DFT results

Within HSE, the (110) surface of Fr2TlAlF6 (Fm-3m) (6.4 Å film) is found to have a VBM depth below vacuum of 7.5 eV.
Within SevenNet-0 (machine-learned potential), N at the O position in cubic spinel CuO$_{4}$Rh$_{2}$ (sublattice concentration 1/16) is found to have a substitution energy E$_{sub}$ of 2.7 eV.
Within HISS, Cu$_{2}$Pt$_{6}$Zn (Fmmm) is found to have a volume per atom of 14 Å³/atom.
Within r2SCAN+rVV10+SOC, the (10-10) surface of HfZr2Ru3 (P-3m1) (11.8 Å film) (remark: doubtful: it includes the strain energy of another functional's geometry) is found to have a specific surface energy of 2.9 J/m^2.